Q: What does LAK ΔSCF on r2SCAN geometries give for a Ga atom (with a share of the trapped electrons; neighbours O at 1.88 and 1.88 Å; nearest metal Zn at 2.49 Å; 1.68 Å from the defect) at an O vacancy (charge 0; the missing O was bonded to 1 In, 1 Ga and 2 Zn; nearest metals Ga at 1.7 Å, Zn at 1.7 Å, In at 2.6 Å, Zn at 2.8 Å and Ga at 3.7 Å) in amorphous InGaZnO4 quenched at 3 K/ps (remark: not checked against measurements; a learned potential made the glass)?
A: The Ga 2p binding energy relative to the average for gallium in the defect-free film is 0.05 eV.